Computed values

free-standing (001) slab of tetragonal (P42/nmc) ZrO2 with 6 cation layers, both surfaces with 1 × (2 Cl in place of one O) per 26 Å² cell each, indexed to a 3.6 Å × 3.6 Å × 5.2 Å cell
functional: one-shot HSE06 on r2SCAN+rVV10 orbitals and geometries
remark: not checked against measurements; it may have no barrier to the lower form; only metastable; the k-mesh can miss a band edge
ionisation energy (mean of both faces): 8.77 eV
electron affinity (mean of both faces): 4.27 eV
calculated band gap (counting any surface states): 4.5 eV

isolated slab with 6 metal-atom layers built from bulk P21/c Hf0.5Zr0.5O2 in the (100) orientation, Hf and Zr ordered in alternating planes, 2 × (O → NH) per face per 27 Å² surface cell
functional: HSE06 on r2SCAN+rVV10 geometries
remark: this method missed its lab check; sensitive to the arrangement of H; the k-mesh can miss a band edge
ionisation energy (from the bulk band edge, mean of both faces): 6.81 eV

free-standing (100)-cut slab of Pbca TiO2 (brookite) containing 6 layers of metal atoms, both surfaces with 1 × (2 F in place of one O) per 28 Å² cell each, indexed to a 9.2 Å × 5.4 Å × 5.1 Å cell
functional: r2SCAN+rVV10
remark: not checked against measurements; the k-mesh can miss a band edge
ionisation energy (mean of both faces): 8.79 eV
electron affinity (mean of both faces): 6.01 eV
calculated band gap (counting any surface states): 2.8 eV

antipolar Pbca HfO2 (201) slab in vacuum (12 cation layers), indices based on a 10.0 × 5.2 × 5.0 Å unit cell, bare surfaces
functional: r2SCAN+rVV10
remark: not checked against measurements; the k-mesh can miss a band edge
ionisation energy (mean of both faces): 6.16 eV
electron affinity (mean of both faces): 1.88 eV
calculated band gap (counting any surface states): 4.3 eV

freestanding (0001)-oriented film of wurtzite AlN (P63mc, 6 cation layers thick), (2×2) cell, Cl⁻(ads) on the + face, H⁺(ads) on the − face, 3 of each per 33 Å²
functional: r2SCAN+rVV10
remark: the same calculation in HSE06 missed its lab check; sensitive to the arrangement of H; the k-mesh can miss a band edge
ionisation energy (from the bulk band edge, polarization's positive face): 8.70 eV
ionisation energy (from the bulk band edge, polarization's negative face): 4.27 eV

free-standing (001) slab of polar orthorhombic (Pca21) HfO2 with 6 cation layers, bulk polarization along c, 1×2 supercell (52 Å²) containing 2 Sc in place of Hf in the central layers and 1 O vacancy, with 2 OH⁻ bound to the positive termination and as many H⁺ to the negative
functional: r2SCAN+rVV10
remark: not checked against measurements; sensitive to the arrangement of H; the k-mesh can miss a band edge
ionisation energy (polarization's positive face): 6.70 eV
ionisation energy (polarization's negative face): 7.08 eV
electron affinity (polarization's positive face): 2.36 eV
electron affinity (polarization's negative face): 2.74 eV
calculated band gap (counting any surface states): 4.3 eV

free-standing (110) film of 7 cation layers cut from zinc blende (F-43m) GaN, indices based on a 4.5 × 4.5 × 4.5 Å unit cell, bare surfaces
functional: r2SCAN+rVV10
remark: the same calculation in HSE06 missed its lab check; the k-mesh can miss a band edge
ionisation energy (from the bulk band edge, mean of both faces): 6.17 eV